Simulation summary

At the r²SCAN level, the (0001) face of hexagonal Hf₂Se in P6₃/mmc (slab: large) shows an adsorption energy of S by r2SCAN of -3.01 eV.